{"compound": "unsupported 8-cation-layer (101) slab cleaved from ferroelectric o-Hf0.5Zr0.5O2 (Pca21)", "system": "polar axis along c, alternating Hf and Zr planes, 1 HCl adsorbed per 37 Å² surface cell on each side", "method": "r²SCAN+rVV10", "remark": "not checked against measurements; it may have no barrier to the lower form; only metastable", "mean bond length of Cl bound to 1 cation (at the polarization's negative face) [Å]": 2.37, "mean Bader charge of Cl bound to 1 cation (at the polarization's negative face) [e]": -0.64, "mean bond length of O bound to 3 cations (at the polarization's negative face) [Å]": 2.10, "mean Bader charge of O bound to 3 cations (at the polarization's negative face) [e]": -1.30, "mean bond length of OH bound to 1 cation (at the polarization's negative face) [Å]": 1.92, "mean Bader charge of OH bound to 1 cation (at the polarization's negative face) [e]": -0.61}
{"compound": "unsupported 8-cation-layer (101) slab cleaved from ferroelectric o-HfO2 (Pca21)", "system": "c as the polar axis, 1 O removed from each side per 36 Å² cell, 2 Cl added for every O removed", "method": "r²SCAN+rVV10", "remark": "not checked against measurements; it may have no barrier to the lower form; only metastable", "mean bond length of Cl bound to 1 cation (at the polarization's negative face) [Å]": 2.36, "mean Bader charge of Cl bound to 1 cation (at the polarization's negative face) [e]": -0.63, "mean bond length of O bound to 3 cations (at the polarization's negative face) [Å]": 2.09, "mean Bader charge of O bound to 3 cations (at the polarization's negative face) [e]": -1.29}